| crystal | symmetry | functional | result |
|---|---|---|---|
| C15 TaCo<sub>2</sub> | - | OFR2 | mean density of states in a window of roughly ±0.4 eV centred on E<sub>F</sub> 1.441 states/eV per atom; degree of spin polarisation around E<sub>F</sub> -16.93 %; maximum local spin moment 0.405 μ_B |
| IrNi<sub>5</sub> | Amm2, #38 | r2SCAN+rVV10 | mean density of states in a window of roughly ±0.4 eV centred on E<sub>F</sub> 1.292 states/eV per atom; degree of spin polarisation around E<sub>F</sub> -63.74 %; maximum local spin moment 0.889 μ_B |
| Mo2CrPdN | P4/mmm | LDA | mean density of states in a window of roughly ±0.4 eV centred on E<sub>F</sub> 1.025 states/eV per atom; degree of spin polarisation around E<sub>F</sub> 4.34 %; maximum local spin moment 1.376 μ_B |
| Nb<sub>2</sub>V<sub>3</sub>Al | R-3m, #166 | PBEsol | mean density of states in a window of roughly ±0.4 eV centred on E<sub>F</sub> 1.068 states/eV per atom |